| Formula | System | Method | Remark | C 1s XPS binding energy referred to the vacuum level of the surface before adsorption and calibrated to a single measured peak [eV] |
|---|---|---|---|---|
| a-SiO2 (4.1 OH/nm²) | C atom (in a molecule with no bond to the surface; bonded to 2 C; one of 2 alike) of intact adsorbed 3-hexyne, coverage 0.69 per nm² | PBEsol ΔSCF on r2SCAN+rVV10 geometries | its lab check passed, but had no case like this; one small patch, and a learned potential made the glass; the surface is metastable, as it has a lower form | 290.46 |